Within r2SCAN, an O atom (neighbours Ga at 1.93 Å (which has 5 O), Zn at 2.15 Å (4 O), In at 2.23 Å (6 O), In at 2.23 Å (4 O); 2.47 Å from the defect) at an O vacancy (charge +2; the missing O was bonded to 1 In, 1 Ga and 1 Zn; nearest metals Ga at 2.1 Å, Zn at 2.1 Å, In at 2.5 Å, Ga at 3.0 Å and Zn at 3.4 Å) in InGaZnO4 (amorphous) (remark: not checked against measurements; a learned potential made the glass; without the cell's charged background, about 0.2 eV higher per unit of positive charge; with the core hole its sign may differ) is found to have an O 1s binding energy shift in the initial-state approximation, relative to the O mean in the pristine film of 0.68 eV and an O 1s binding energy shift in the initial-state approximation, relative to the same atom without the defect of 1.02 eV.
Within r2SCAN+rVV10+SOC, Nb on Mo's site in free-standing monolayer MoS2 (2H) under 2% biaxial tension (remark: such values missed their lab check) is found to have a donor level (+1/0) above Ev of -0.28 eV, a donor level (+1/0) below Ec of 1.57 eV, a CTL (+1/0) w.r.t. vacuum of -6.29 eV, an acceptor level (0/-1) above Ev of 0.48 eV, an acceptor level (0/-1) below Ec of 0.81 eV and a CTL (0/-1) w.r.t. vacuum of -5.53 eV.
An interstitial Ni atom (Ni(i)) in 2H-molybdenum diselenide was studied in HSE06 (remark: a lower state may be missing; less sure for a partly filled d or f shell; this method missed its lab check), where its donor level (+1/0) above Ev equals 0.58 eV and its donor level (+1/0) below Ec equals 0.84 eV.
Within r2SCAN+rVV10, wurtzite AlN with Li on 12.5% of the cation sites and Hf on 25% of the cation sites (stress-free, one quasi-random Al30Hf12Li6N48 cell) (remark: not checked against measurements) is found to have a unit-cell edge length a of 3.290 Å and a lattice constant c of 4.883 Å.